## NaCeO(AsO4) in C2/c
r2SCAN results
hole effective mass along the c axis: 0.70 mₑ
effective mass of holes in the b direction: 46 mₑ